Simulation summary

Within LDA, tetragonal Cr2Ru5Ir [I4/mmm] (remark: not the ground state; doubtful: it includes the strain energy of another functional's geometry) is found to have an energy of mixing from CrIr3 and CrRu3 in the Pm-3m structure of -22.12 meV/atom.